r2SCAN predicts that a native Ga interstitial paired with a substitutional As impurity at the N site in α-GaN (q = +1) (remark: such values missed their lab check, which had only other elements) has a Ga 2p EB(defective) − EB(pristine) in the initial-state picture for an atom 1.2 Å from the defect centre of 0.97 eV, an initial-state contribution to the Ga 2p XPS binding-energy shift from the pristine crystal, averaged over 2 atoms 2.2 Å from the defect centre of 0.59 eV, a Ga 2p EB(defective) − EB(pristine) in the initial-state picture for an atom 2.7 Å from the defect centre of 0.57 eV, a Ga 2p EB(defective) − EB(pristine) in the initial-state picture for an atom 2.8 Å from the defect centre of 1.01 eV, a Ga 2p EB(defective) − EB(pristine) in the initial-state picture for an atom 3.3 Å from the defect centre of 0.44 eV and a Ga 2p EB(defective) − EB(pristine) in the initial-state picture for an atom 3.5 Å from the defect centre of 0.68 eV.